Relaxed structures from a DFT study of these cases:
- an O vacancy with added 2 H near the interface of Al2O3 on GaN(0001)
- an O vacancy near the interface of Al2O3 on GaN(0001)

They can include metastable forms and reference structures, such as a clean host or a free molecule. Learned potentials proposed many of the starting structures, and made any amorphous part.

A periodic cell (Al52Ga75H6N75O78, charge +4), relaxed in HSE06:
286
Lattice="11.4785 0 0 -0.4415 11.47 0 -0.3313 -0.3754 23.6772" pbc="T T T"
N 2.545 3.998 0.035
N 8.765 2.467 0.134
N 7.896 5.508 0.066
N 0.81 10.096 0.059
N 6.559 0.178 0.245
N 0.352 1.691 0.208
N 10.979 4.785 0.181
N 4.773 6.278 0.2
N 6.986 8.566 0.164
N 3.929 9.373 0.219
N 1.706 7.061 0.265
N 10.076 7.837 0.283
N 9.183 10.903 0.282
Ga 5.182 1.486 0.678
Ga 2.172 2.201 0.7
Ga 7.381 3.747 0.7
Ga 4.324 4.472 0.746
Ga 10.495 3 0.807
Ga 1.266 5.24 0.813
Ga 9.601 6.02 0.835
Ga 6.582 6.762 0.792
Ga 3.498 7.579 0.841
Ga 0.366 8.356 0.845
Ga 5.695 9.835 0.847
Ga 2.564 10.636 0.758
Ga 10.984 11.343 0.819
Ga 8.318 0.734 0.86
Ga 8.711 9.093 0.884
N 5.196 1.438 2.666
N 2.123 2.197 2.672
N 10.512 2.963 2.748
N 7.407 3.723 2.689
N 4.315 4.479 2.709
N 6.544 6.778 2.748
N 2.552 10.615 2.721
N 8.3 0.685 2.786
N 1.247 5.251 2.755
N 9.627 6.012 2.778
N 3.447 7.551 2.774
N 0.367 8.317 2.783
N 8.739 9.08 2.812
N 5.663 9.845 2.778
N 10.966 11.365 2.76
Ga 3.442 0.932 3.333
Ga 5.648 3.209 3.33
Ga 6.517 0.177 3.361
Ga 0.367 1.69 3.361
Ga 8.734 2.475 3.377
Ga 2.563 3.963 3.362
Ga 10.958 4.74 3.389
Ga 7.851 5.49 3.368
Ga 4.774 6.258 3.356
Ga 1.685 7.03 3.4
Ga 10.072 7.797 3.4
Ga 6.97 8.557 3.406
Ga 3.883 9.344 3.368
Ga 0.807 10.097 3.402
Ga 9.186 10.874 3.392
N 6.516 0.157 5.316
N 3.426 0.917 5.302
N 0.349 1.675 5.327
N 8.737 2.448 5.341
N 5.642 3.207 5.3
N 2.543 3.956 5.329
N 7.851 5.492 5.327
N 4.76 6.259 5.32
N 3.873 9.321 5.325
N 9.178 10.855 5.348
N 10.945 4.724 5.352
N 1.666 7.01 5.363
N 10.068 7.783 5.368
N 6.966 8.558 5.358
N 0.786 10.073 5.362
Ga 8.281 0.656 5.94
Ga 5.192 1.427 5.923
Ga 7.401 3.716 5.946
Ga 4.312 4.474 5.926
Ga 6.527 6.764 5.943
Ga 3.439 7.533 5.939
Ga 5.635 9.845 5.941
Ga 2.561 10.602 5.931
Ga 2.106 2.176 5.962
Ga 10.504 2.941 5.969
Ga 1.225 5.222 5.976
Ga 9.611 5.989 5.955
Ga 0.353 8.285 5.981
Ga 8.738 9.067 5.953
Ga 10.942 11.365 5.95
N -0.097 -0.125 7.92
N 8.275 0.627 7.906
N 5.18 1.421 7.881
N 7.397 3.711 7.914
N 4.292 4.475 7.889
N 9.601 5.972 7.929
N 6.527 6.767 7.905
N 3.42 7.519 7.914
N 8.741 9.052 7.93
N 5.62 9.844 7.906
N 2.554 10.586 7.887
N 2.087 2.157 7.95
N 10.497 2.924 7.955
N 1.205 5.198 7.972
N 0.353 8.258 8.003
Ga 6.497 0.164 8.53
Ga 3.438 0.885 8.512
Ga 8.708 2.408 8.507
Ga 5.617 3.201 8.481
Ga 2.558 3.934 8.549
Ga 4.763 6.253 8.497
Ga 1.699 6.954 8.544
Ga 10.025 7.741 8.509
Ga 6.943 8.567 8.483
Ga 3.86 9.308 8.51
Ga 0.805 10.092 8.489
Ga 9.174 10.848 8.522
Ga 0.322 1.636 8.576
Ga 10.901 4.71 8.588
Ga 7.832 5.492 8.551
N 5.595 3.218 10.429
N 4.758 6.271 10.441
N 6.946 8.604 10.44
N 6.453 0.206 10.507
N 3.419 0.85 10.479
N 8.68 2.381 10.457
N 7.812 5.499 10.543
N 3.845 9.289 10.467
N 0.83 10.032 10.476
N 9.191 10.82 10.5
N 0.295 1.573 10.621
N 2.571 3.901 10.551
N 10.849 4.694 10.594
N 10.042 7.72 10.556
N 1.672 6.901 10.67
Ga 0.359 8.238 10.772
Ga 7.362 3.677 10.995
Ga 8.718 9.043 10.952
Ga 5.604 9.876 11.038
Ga 5.119 1.494 11.111
Ga 2.108 2.093 11.05
Ga 10.395 2.875 11.089
Ga 4.348 4.513 11.071
Ga 6.493 6.815 11.084
Ga 3.477 7.526 11.127
Ga 2.579 10.551 11.133
Ga 8.245 0.612 11.155
Ga 1.166 5.059 11.177
Ga -0.539 11.181 11.192
Ga 9.531 5.968 11.287
H 8.295 0.387 12.701
O 7.24 3.345 12.824
O 4.637 2.057 12.935
O 1.041 4.26 12.922
O 4.738 4.787 12.942
O 6.573 7.316 12.867
O 3.846 7.519 12.95
O 5.37 9.971 12.875
O 1.904 1.706 12.965
O 10.224 2.74 13.013
O 8.857 9.055 12.97
O -0.18 10.392 13.044
O 2.616 10.717 13.045
O 9.215 6.238 13.165
H 8.307 9.834 13.16
Al 0.415 2.529 13.637
Al 5.617 3.385 13.741
Al 8.048 7.488 13.842
Al 5.315 8.373 13.82
Al 1.605 -0.025 13.923
Al 8.612 2.951 13.888
Al 4.082 6.088 13.947
Al 4.195 10.81 13.954
Al 3.262 2.149 14.176
Al 10.408 9.358 14.304
Al 1.27 4.775 14.549
O 0.145 0.943 14.568
H 1.36 8.981 14.733
O 8.505 1.392 14.765
O 2.562 5.88 14.893
O 6.958 8.684 14.851
O 5.378 0.594 14.98
O 4.15 3.463 15.031
Al 9.595 5.807 14.95
O 4.332 9.428 15.011
O 1.369 3.072 15.133
O 8.983 4.146 15.076
O 5.099 6.889 15.092
O 9.691 7.807 15.077
O 2.912 0.694 15.17
O 6.686 3.084 15.193
O -0.166 5.364 15.25
O 0.633 9.355 15.25
Al 10.033 0.705 15.311
O 9.349 10.427 15.266
O 7.589 6.135 15.474
Al 6.893 1.256 15.602
Al 7.861 9.732 15.985
Al 7.509 4.372 16.2
Al 6.479 7.386 16.16
O 7.103 11.161 16.529
Al 4.373 0.877 16.573
O 10.449 1.754 16.645
Al 2.485 6.519 16.575
Al 0.76 2.202 16.696
O 2.655 8.245 16.684
Al 4.104 9.206 16.707
Al 4.343 3.936 16.764
O 9.646 6.003 16.962
Al -0.17 5.345 17.082
O 0.789 6.839 17.116
Al 9.538 7.758 17.131
O 7.901 8.361 17.09
Al 0.927 8.768 17.054
O 6.068 1.522 17.203
O 5.954 4.616 17.305
O 3.749 2.394 17.408
O 5.331 8.083 17.387
O 0.441 3.754 17.506
O 3.21 5.201 17.473
O 10.68 9.043 17.468
O 3.977 10.787 17.48
O 8.567 3.928 17.688
O 1.441 1.185 17.899
Al 9.516 2.499 17.952
Al 7.077 0.441 18.076
O 1.551 9.737 18.48
O 8.54 1.193 18.617
Al 9.031 5.471 18.707
O 9.672 7.312 19.039
Al 1.559 -0.065 19.126
O 10.829 5.116 19.118
Al 5.098 7.714 19.118
Al 3.521 2.371 19.202
Al 5.953 4.708 19.172
Al 10.267 9.372 19.22
O 5.902 10.87 19.273
O 10.587 2.302 19.359
Al 0.387 3.541 19.38
Al 2.982 5.333 19.444
O 4.695 6.034 19.408
O 3.758 8.832 19.425
O 8.674 10.203 19.364
Al 4.096 10.664 19.405
O -0.613 11.068 19.368
O 2.231 3.631 19.483
O 1.722 6.643 19.542
O 3.38 0.597 19.559
Al 9.881 0.565 19.661
O 4.972 3.315 19.69
O 7.57 5.248 19.701
Al 1.979 8.444 19.742
Al -0.169 6.73 19.844
Al 7.114 9.771 19.907
O 6.527 8.168 19.951
O 0.135 8.508 20.11
O 1.619 -0.293 21.128
O 6.787 2.103 21.349
O 0.518 3.725 21.259
O 3.115 5.15 21.323
O 3.987 10.631 21.327
O 9.357 0.689 21.387
O 3.466 2.287 21.456
O 10.722 6.273 21.498
O 2.061 8.657 21.528
Al 5.332 2.982 21.629
O 8.996 3.887 21.58
O 5.854 4.811 21.574
Al 3.171 0.452 21.7
Al 7.632 5.162 21.718
O 8.024 6.948 21.733
O 4.853 7.665 21.74
O 10.036 9.285 21.71
O 7.257 9.811 21.664
Al 2.259 3.658 21.81
Al 0.506 9.625 21.809
Al 8.381 2.163 21.939
Al 6.654 8.11 21.911
Al 10.612 4.524 22.021
Al 4.524 5.921 22.034
Al 9.634 7.541 22.139
Al 3.688 9.02 22.056
Al 8.794 10.524 22.141
H 6.272 -0.236 22.905
H -0.018 1.286 22.867
H 1.391 6.719 22.924
N 3.111 0.524 23.651
N 5.287 2.874 23.655

A periodic cell (Al52Ga75H6N75O78, charge +3, net moment 1 μB), relaxed in HSE06:
286
Lattice="11.4785 0 0 -0.4415 11.47 0 -0.3313 -0.3754 23.6772" pbc="T T T"
N 0.796 10.1 0.048
N 8.75 2.468 0.138
N 2.528 4.002 0.053
N 7.876 5.505 0.059
N 6.543 0.181 0.248
N 0.339 1.694 0.209
N 10.968 4.784 0.17
N 4.759 6.278 0.188
N 6.968 8.566 0.164
N 3.915 9.379 0.213
N 1.694 7.066 0.261
N 10.063 7.836 0.273
N 9.165 10.9 0.28
Ga 5.166 1.488 0.687
Ga 2.158 2.201 0.713
Ga 7.365 3.746 0.701
Ga 10.482 3.003 0.808
Ga 4.311 4.477 0.753
Ga 1.249 5.247 0.818
Ga 9.587 6.019 0.825
Ga 6.566 6.763 0.791
Ga 3.488 7.583 0.837
Ga 0.352 8.361 0.838
Ga 5.679 9.838 0.85
Ga 2.548 10.636 0.761
Ga 10.968 11.344 0.815
Ga 8.305 0.734 0.864
Ga 8.698 9.091 0.881
N 5.185 1.445 2.673
N 2.113 2.204 2.681
N 10.502 2.971 2.748
N 7.395 3.731 2.691
N 4.305 4.49 2.715
N 6.532 6.787 2.747
N 2.542 10.622 2.722
N 8.289 0.691 2.788
N 1.235 5.261 2.755
N 9.615 6.018 2.766
N 3.439 7.562 2.771
N 0.356 8.327 2.773
N 8.727 9.088 2.806
N 5.651 9.854 2.78
N 10.955 11.374 2.754
Ga 3.432 0.937 3.346
Ga 5.637 3.218 3.337
Ga 6.507 0.184 3.371
Ga 0.356 1.695 3.369
Ga 8.723 2.482 3.381
Ga 2.552 3.974 3.369
Ga 10.945 4.751 3.392
Ga 7.843 5.5 3.37
Ga 4.763 6.271 3.365
Ga 1.674 7.042 3.4
Ga 10.061 7.805 3.396
Ga 6.961 8.568 3.411
Ga 3.872 9.354 3.38
Ga 0.795 10.107 3.405
Ga 9.178 10.88 3.399
N 6.509 0.169 5.323
N 3.419 0.927 5.312
N 0.343 1.685 5.331
N 8.729 2.46 5.341
N 5.635 3.218 5.305
N 2.537 3.972 5.333
N 10.937 4.741 5.348
N 7.845 5.509 5.325
N 4.753 6.278 5.328
N 3.864 9.338 5.337
N 9.175 10.869 5.349
N 1.659 7.027 5.354
N 10.059 7.798 5.35
N 6.962 8.577 5.359
N 0.779 10.09 5.354
Ga 5.185 1.437 5.936
Ga 7.397 3.733 5.948
Ga 4.307 4.489 5.931
Ga 6.526 6.785 5.948
Ga 8.277 0.666 5.952
Ga 2.101 2.191 5.969
Ga 10.498 2.958 5.969
Ga 1.217 5.244 5.983
Ga 9.607 6.015 5.964
Ga 3.423 7.55 5.954
Ga 0.341 8.304 5.986
Ga 8.74 9.08 5.969
Ga 5.631 9.858 5.958
Ga 2.542 10.613 5.956
Ga 10.939 11.372 5.972
N -0.094 -0.115 7.936
N 8.269 0.645 7.915
N 5.173 1.434 7.894
N 10.496 2.944 7.944
N 7.394 3.733 7.911
N 4.296 4.496 7.895
N 9.602 6.006 7.926
N 6.531 6.797 7.906
N 3.404 7.542 7.927
N 8.753 9.073 7.928
N 5.621 9.862 7.924
N 2.532 10.602 7.915
N 2.091 2.18 7.953
N 1.2 5.226 7.968
N 0.342 8.285 7.956
Ga 3.428 0.899 8.531
Ga 8.71 2.429 8.502
Ga 5.62 3.215 8.484
Ga 2.552 3.966 8.544
Ga 7.841 5.519 8.549
Ga 4.765 6.284 8.478
Ga 6.971 8.596 8.507
Ga 3.854 9.333 8.518
Ga 6.495 0.184 8.553
Ga 0.321 1.653 8.571
Ga 10.893 4.737 8.58
Ga 1.648 7.005 8.576
Ga 10.052 7.775 8.573
Ga 0.781 10.07 8.564
Ga 9.174 10.862 8.552
N 8.689 2.417 10.444
N 5.607 3.231 10.437
N 4.779 6.307 10.43
N 6.442 0.229 10.537
N 3.416 0.873 10.512
N 2.583 3.934 10.549
N 7.815 5.52 10.534
N 10.049 7.746 10.542
N 6.98 8.641 10.454
N 3.84 9.313 10.492
N 0.802 10.031 10.533
N 9.189 10.871 10.515
N 0.305 1.623 10.593
N 10.847 4.723 10.582
N 1.661 6.929 10.617
Ga 2.103 2.133 11.044
Ga 7.381 3.706 10.989
Ga 4.366 4.543 11.041
Ga 3.444 7.521 10.995
Ga 5.624 9.882 11.042
Ga 5.108 1.524 11.138
Ga 10.408 2.908 11.063
Ga 1.167 5.114 11.134
Ga 6.522 6.851 11.072
Ga 8.76 9.096 11.073
Ga 8.253 0.649 11.172
Ga 0.33 8.247 11.233
Ga 2.541 10.566 11.151
Ga -0.536 11.247 11.211
Ga 9.536 6.019 11.287
H 8.27 0.575 12.714
O 7.29 3.347 12.825
O 1.038 4.357 12.895
O 4.881 4.855 12.859
O 6.606 7.349 12.859
O 9.049 9.01 12.935
O 5.348 9.896 12.874
O 1.877 1.78 12.975
O 4.579 2.185 13.012
O 10.269 2.746 13.012
O 3.77 7.407 12.979
O -0.216 10.751 13.097
O 2.616 10.751 13.094
O 9.144 6.184 13.177
H 3.036 7.861 13.411
Al 0.443 2.651 13.65
Al 5.691 3.436 13.696
Al 8.177 7.659 13.705
Al 1.644 0.13 13.946
Al 8.666 2.936 13.866
Al 5.417 8.336 13.867
Al 4.218 10.769 13.938
Al 4.14 5.813 14.136
Al 10.366 9.424 14.124
Al 3.178 2.4 14.239
Al 1.211 4.928 14.507
H 1.266 9.01 14.662
O 0.243 1.15 14.837
O 8.516 1.404 14.768
O 2.496 6.029 14.881
O 6.979 8.659 14.86
O 5.409 0.526 14.957
O 4.134 3.891 14.98
Al 9.461 5.797 14.973
O 4.293 9.356 14.98
O 1.515 3.228 15.071
O 8.937 4.095 15.11
O 5.13 6.865 15.078
O 9.604 7.787 15.111
O 2.942 0.876 15.188
O 6.589 3.058 15.224
O -0.261 5.345 15.232
O 0.565 9.383 15.21
O 9.402 10.44 15.264
Al 10.029 0.705 15.354
Al 6.901 1.231 15.585
O 7.544 6.03 15.648
Al 7.915 9.728 15.945
Al 6.518 7.37 16.183
Al 7.465 4.313 16.262
Al 4.382 0.877 16.523
O 7.151 11.155 16.518
Al 0.693 2.122 16.607
Al 2.419 6.555 16.601
O 10.36 1.684 16.75
O 2.606 8.273 16.688
Al 4.085 9.189 16.695
Al 4.345 4.032 16.784
O 9.623 5.992 17
Al 0.875 8.802 17.013
Al -0.213 5.312 17.061
O 0.732 6.832 17.101
Al 9.52 7.753 17.064
O 7.889 8.389 17.112
O 6.063 1.472 17.189
O 3.775 2.444 17.305
O 0.377 3.698 17.441
O 5.934 4.589 17.39
O 5.305 8.058 17.374
O 3.95 10.784 17.438
O 3.19 5.259 17.478
O 10.647 9.035 17.469
O 8.537 3.913 17.736
O 1.441 1.223 17.893
Al 9.468 2.486 18.018
Al 7.082 0.405 18.063
O 1.521 9.755 18.461
O 8.484 1.192 18.697
Al 9.016 5.481 18.715
Al 1.532 -0.051 19.108
Al 3.482 2.373 19.092
O 10.838 5.1 19.105
O 9.661 7.31 19.067
Al 5.073 7.707 19.109
Al 5.929 4.692 19.242
Al 10.237 9.348 19.212
O 5.877 10.835 19.245
Al 0.379 3.513 19.336
O 10.566 2.289 19.4
O 2.215 3.637 19.419
Al 2.953 5.338 19.45
O 4.667 6.032 19.439
O 3.736 8.838 19.401
O 8.656 10.197 19.385
Al 4.071 10.672 19.377
O -0.634 11.057 19.357
O 3.371 0.618 19.518
O 1.707 6.656 19.529
Al 9.861 0.547 19.679
O 4.921 3.287 19.693
O 7.562 5.245 19.73
Al 1.955 8.46 19.722
Al -0.183 6.725 19.83
O 6.504 8.149 19.948
Al 7.091 9.751 19.898
O 0.123 8.513 20.109
O 1.605 -0.282 21.113
O 0.522 3.712 21.244
O 3.083 5.138 21.324
O 3.961 10.642 21.309
O 9.342 0.679 21.406
O 6.763 2.104 21.363
O 3.433 2.282 21.498
O 5.83 4.799 21.546
O 10.714 6.262 21.49
O 2.049 8.668 21.513
Al 5.289 2.959 21.627
O 8.986 3.876 21.584
Al 3.149 0.461 21.708
Al 7.62 5.155 21.712
O 8.006 6.945 21.74
O 4.83 7.668 21.739
O 10.017 9.28 21.71
O 7.229 9.804 21.659
Al 2.24 3.646 21.836
Al 0.489 9.629 21.793
Al 8.363 2.157 21.941
Al 6.633 8.103 21.912
Al 10.611 4.509 22.005
Al 4.501 5.918 22.017
Al 3.672 9.031 22.048
Al 9.622 7.533 22.127
Al 8.77 10.511 22.139
H 6.256 -0.23 22.907
H -0.027 1.292 22.868
H 1.378 6.719 22.92
N 3.095 0.523 23.66
N 5.268 2.875 23.66

A periodic cell (Al52Ga75H6N75O78, charge +2), relaxed in HSE06:
286
Lattice="11.4785 0 0 -0.4415 11.47 0 -0.3313 -0.3754 23.6772" pbc="T T T"
N 2.539 3.988 0.036
N 0.802 10.082 0.036
N 8.762 2.453 0.131
N 7.887 5.491 0.063
N 6.55 0.169 0.241
N 0.345 1.679 0.202
N 10.976 4.765 0.18
N 4.765 6.268 0.19
N 6.976 8.554 0.162
N 3.925 9.368 0.211
N 1.702 7.051 0.258
N 10.067 7.824 0.261
N 9.173 10.888 0.27
Ga 5.169 1.474 0.674
Ga 2.165 2.189 0.698
Ga 7.374 3.732 0.694
Ga 4.316 4.466 0.745
Ga 2.552 10.624 0.746
Ga 10.489 2.987 0.809
Ga 1.259 5.231 0.812
Ga 9.596 6.009 0.822
Ga 6.574 6.75 0.787
Ga 3.493 7.574 0.833
Ga 0.355 8.346 0.828
Ga 5.688 9.826 0.847
Ga 10.977 11.328 0.803
Ga 8.312 0.72 0.855
Ga 8.708 9.077 0.872
N 5.185 1.435 2.662
N 2.114 2.194 2.67
N 10.505 2.959 2.747
N 7.397 3.719 2.684
N 4.306 4.48 2.707
N 1.239 5.249 2.749
N 6.535 6.776 2.742
N 2.543 10.613 2.71
N 10.958 11.362 2.744
N 8.291 0.681 2.779
N 9.619 6.008 2.765
N 3.44 7.552 2.765
N 0.358 8.316 2.765
N 8.731 9.078 2.799
N 5.653 9.844 2.776
Ga 3.432 0.927 3.337
Ga 5.637 3.207 3.33
Ga 6.508 0.176 3.363
Ga 0.359 1.683 3.364
Ga 8.725 2.471 3.376
Ga 2.553 3.963 3.366
Ga 10.95 4.741 3.39
Ga 7.844 5.49 3.365
Ga 4.763 6.261 3.36
Ga 1.676 7.032 3.396
Ga 10.065 7.796 3.394
Ga 6.964 8.557 3.405
Ga 3.871 9.345 3.373
Ga 0.797 10.095 3.398
Ga 9.181 10.87 3.392
N 6.506 0.164 5.312
N 3.414 0.919 5.302
N 0.34 1.676 5.324
N 8.726 2.455 5.333
N 5.629 3.212 5.294
N 2.532 3.965 5.328
N 10.938 4.734 5.345
N 7.841 5.502 5.318
N 4.748 6.27 5.319
N 1.656 7.018 5.347
N 10.059 7.79 5.347
N 6.959 8.569 5.35
N 3.859 9.33 5.327
N 0.776 10.08 5.346
N 9.174 10.863 5.34
Ga 8.275 0.661 5.945
Ga 5.179 1.433 5.929
Ga 7.391 3.724 5.943
Ga 4.302 4.484 5.93
Ga 6.518 6.777 5.946
Ga 5.624 9.851 5.948
Ga 2.097 2.184 5.968
Ga 10.496 2.95 5.967
Ga 1.216 5.241 5.991
Ga 9.604 6.005 5.961
Ga 3.418 7.542 5.957
Ga 0.342 8.294 5.989
Ga 8.737 9.073 5.962
Ga 2.538 10.605 5.954
Ga 10.939 11.363 5.971
N -0.097 -0.121 7.932
N 8.264 0.645 7.901
N 5.161 1.434 7.881
N 2.081 2.177 7.945
N 10.489 2.939 7.938
N 7.382 3.726 7.9
N 4.284 4.492 7.886
N 9.592 5.997 7.918
N 6.516 6.791 7.898
N 3.393 7.536 7.92
N 8.744 9.069 7.915
N 5.609 9.859 7.905
N 2.522 10.595 7.906
N 1.197 5.228 7.974
N 0.34 8.274 7.956
Ga 6.486 0.182 8.536
Ga 3.418 0.893 8.527
Ga 8.7 2.429 8.503
Ga 5.606 3.215 8.486
Ga 7.826 5.513 8.54
Ga 4.746 6.279 8.494
Ga 6.957 8.594 8.492
Ga 3.844 9.324 8.522
Ga 9.166 10.86 8.541
Ga 0.314 1.65 8.573
Ga 2.544 3.96 8.551
Ga 10.889 4.731 8.581
Ga 1.652 7.004 8.614
Ga 10.044 7.769 8.562
Ga 0.776 10.06 8.57
N 8.675 2.424 10.441
N 5.586 3.235 10.431
N 4.753 6.298 10.431
N 6.96 8.646 10.432
N 6.436 0.237 10.502
N 3.399 0.868 10.494
N 2.566 3.928 10.549
N 7.794 5.517 10.515
N 10.034 7.743 10.516
N 3.832 9.319 10.473
N 0.789 10.012 10.537
N 9.178 10.873 10.496
N 0.293 1.624 10.59
N 10.839 4.719 10.577
N 1.652 6.939 10.65
Ga 7.355 3.706 10.998
Ga 8.739 9.095 11.044
Ga 5.606 9.897 11.026
Ga 5.099 1.516 11.129
Ga 2.094 2.125 11.053
Ga 10.392 2.906 11.082
Ga 4.345 4.541 11.067
Ga 1.159 5.112 11.148
Ga 6.494 6.854 11.052
Ga 3.452 7.546 11.115
Ga 8.238 0.65 11.158
Ga 9.517 6.014 11.249
Ga 0.302 8.239 11.218
Ga 2.537 10.56 11.152
Ga -0.546 11.248 11.197
H 8.241 0.572 12.696
O 7.24 3.37 12.83
O 6.61 7.351 12.828
O 1.011 4.328 12.897
O 4.742 4.804 12.933
O 3.874 7.537 12.93
H 0.173 8.187 12.855
O 9.03 9.019 12.897
O 5.367 9.986 12.856
O 1.872 1.755 12.98
O 4.602 2.104 12.955
O 10.241 2.729 13.018
O 9.139 6.178 13.133
O -0.236 10.765 13.066
O 2.608 10.759 13.074
Al 0.424 2.615 13.658
Al 8.164 7.664 13.654
Al 5.624 3.404 13.753
Al 5.356 8.383 13.789
Al 8.609 2.932 13.888
Al 4.098 6.111 13.931
Al 4.207 10.813 13.935
Al 1.622 0.068 13.966
Al 10.406 9.393 14.035
Al 3.211 2.266 14.213
Al 1.238 4.876 14.513
O 8.522 1.366 14.745
H 1.323 8.989 14.658
O 0.236 1.104 14.83
O 6.99 8.668 14.805
Al 9.504 5.784 14.895
O 2.567 5.927 14.865
O 5.399 0.578 14.967
O 4.191 3.525 15.049
O 9.656 7.761 15.024
O 4.364 9.429 14.994
O 1.463 3.184 15.095
O 8.985 4.104 15.102
O 5.132 6.895 15.064
O 2.931 0.781 15.19
O 6.701 3.059 15.201
O -0.232 5.364 15.226
O 0.627 9.402 15.19
O 9.425 10.399 15.233
Al 10.033 0.675 15.34
Al 6.91 1.241 15.587
O 7.586 6.046 15.646
Al 7.893 9.757 15.882
Al 6.523 7.388 16.12
Al 7.511 4.33 16.263
Al 4.38 0.878 16.543
O 7.151 11.167 16.509
Al 0.681 2.116 16.596
Al 2.507 6.518 16.556
O 10.343 1.689 16.725
O 2.669 8.245 16.662
Al 4.124 9.195 16.68
Al 4.349 3.932 16.783
Al 9.54 7.796 16.858
O 7.93 8.419 17.046
Al 0.93 8.756 16.995
Al -0.186 5.326 17.059
O 9.673 6.064 17.053
O 0.822 6.799 17.071
O 6.077 1.491 17.192
O 3.763 2.383 17.409
O 5.947 4.54 17.364
O 5.352 8.068 17.364
O 0.367 3.693 17.455
O 3.223 5.207 17.471
O 10.692 8.942 17.476
O 3.973 10.779 17.455
O 8.585 3.951 17.738
O 1.401 1.164 17.857
Al 9.486 2.498 18.016
Al 7.089 0.413 18.061
O 1.552 9.717 18.446
O 8.499 1.193 18.689
Al 9.05 5.551 18.747
Al 1.518 -0.093 19.074
O 10.864 5.105 19.136
Al 5.101 7.694 19.087
Al 3.512 2.355 19.187
Al 5.956 4.681 19.198
Al 10.214 9.249 19.221
O 5.888 10.843 19.249
Al 0.383 3.507 19.339
O 9.669 7.309 19.262
O -0.637 10.986 19.34
O 10.588 2.263 19.395
O 2.223 3.622 19.446
Al 2.976 5.323 19.429
O 4.694 6.018 19.42
O 3.764 8.818 19.403
O 8.653 10.175 19.369
Al 4.08 10.654 19.369
O 3.358 0.584 19.541
O 1.732 6.639 19.537
Al 9.877 0.51 19.651
O 4.962 3.288 19.718
O 7.571 5.242 19.73
Al 1.983 8.441 19.721
Al -0.149 6.71 19.886
O 6.518 8.141 19.947
Al 7.092 9.749 19.897
O 0.165 8.506 20.135
O 1.599 -0.305 21.11
O 0.525 3.685 21.254
O 3.106 5.127 21.316
O 3.981 10.626 21.309
O 9.357 0.659 21.388
O 6.782 2.09 21.368
O 3.444 2.268 21.456
O 10.769 6.24 21.549
O 2.079 8.651 21.516
Al 5.32 2.963 21.627
O 9 3.865 21.585
O 5.845 4.793 21.576
Al 3.15 0.435 21.675
Al 7.628 5.141 21.709
O 4.848 7.654 21.744
O 10.018 9.26 21.701
O 7.233 9.794 21.659
Al 2.25 3.638 21.812
O 8.01 6.925 21.75
Al 0.499 9.602 21.772
Al 8.386 2.139 21.931
Al 6.646 8.09 21.907
Al 10.625 4.489 22.017
Al 4.514 5.908 22.019
Al 3.694 9.018 22.046
Al 9.632 7.512 22.103
Al 8.781 10.495 22.127
H 6.263 -0.245 22.9
H -0.023 1.279 22.861
H 1.382 6.704 22.918
N 3.1 0.512 23.639
N 5.274 2.862 23.654
